Simulation summary

When N diffusion in the Mo bulk is calculated with DFT (PBEsol) (remark: the same calculation in r2SCAN missed its lab check), the energy barrier for interstitial N migration is 0.79 eV. When N diffusion along the symmetric tilt grain boundary of hcp Ru with boundary plane (20-21) and tilt axis [1-210] is calculated with DFT (PBEsol) (remark: the same calculation in r2SCAN missed its lab check), the Em of interstitial N along [1-210] is 0.96 eV and the Em of interstitial N along [10-1-4] is 2.34 eV.